- amorphous SiO₂ with 4.1 OH/nm², reaction O-H* + TiCl4 → O-TiCl3* + HCl at a full inhibitor layer of bis(dimethylamino)dimethylsilane (bound by SiMe2(NMe2)2 + H* → SiC4H12N* + C2H7N; 2.1 per nm²), 1.45 nm² supercell, gas pressure 10 Pa: transition-state theory on optB88-vdW//r2SCAN+rVV10 (remark: not checked against measurements; one patch of a glass that a learned potential made; the slab has a lower form; with estimated vibrations) Arrhenius activation energy for reaction from the adsorbed state (250 °C) 0.53 eV, log10(k/s⁻¹) from the adsorbed state at 250 °C 8.0, log10 of the back-reaction rate constant in s⁻¹ at 250 °C 10.5, log10 of the probability of reaction per gas-surface collision at 250 °C -3.5
- clean copper (100) surface, reaction Hf(NEtMe)4 → Hf(NEtMe)3* + NEtMe* (Hf(NEtMe)4 = tetrakis(ethylmethylamido)hafnium), 1.01 nm² supercell, gas pressure 10 Pa: transition-state theory on optB88-vdW//r2SCAN+rVV10 (remark: r2SCAN+rVV10 missed its lab check on sticking probabilities; crowded by its periodic images) Arrhenius activation energy for reaction from the adsorbed state (250 °C) 0.52 eV, log10(k/s⁻¹) from the adsorbed state at 250 °C 7.4, log10 of the back-reaction rate constant in s⁻¹ at 250 °C 3.6, base-10 logarithm of the per-site forward rate in s⁻¹ at 250 °C, assuming no reverse reaction 4.0
- amorphous HfO₂ with 6.7 OH/nm², reaction [CH3O3S]* + HfCp(NMe2)3 → NMe2* + [CH3O3S]Hf(C5H5)(NMe2)2* (HfCp(NMe2)3 = (cyclopentadienyl)tris(dimethylamido)hafnium) at a full inhibitor layer of methanesulfonic acid (bound by MeSO3H + OH* → CH3SO3* + H2O; 4.2 per nm²), 1.19 nm² supercell, gas pressure 10 Pa: transition-state theory on optB88-vdW//r2SCAN+rVV10 (remark: not checked against measurements; from a constrained structure, not a true saddle; one patch of a glass that a learned potential made; with estimated vibrations) Arrhenius activation energy for reaction from the adsorbed state (250 °C) 1.89 eV, log10(k/s⁻¹) from the adsorbed state at 250 °C -10.1, base-10 logarithm of the per-site forward rate in s⁻¹ at 250 °C, assuming no reverse reaction -16.7
- clean molybdenum (110) surface, reaction InCp → C5H4In* + H* (by C-H scission; InCp = (cyclopentadienyl)indium), 1.12 nm² supercell, gas pressure 10 Pa: transition-state theory on r2SCAN+rVV10 (remark: this method missed its lab check on sticking probabilities; a higher saddle may lie on the way; the adsorbed molecule has a nearly broken bond; with estimated vibrations) Arrhenius activation energy for reaction from the adsorbed state (250 °C) 0.22 eV, log10 of the pre-exponential factor for the reaction from the adsorbed state in s⁻¹ at 250 °C 13.1, log10(k/s⁻¹) from the adsorbed state at 250 °C 11.0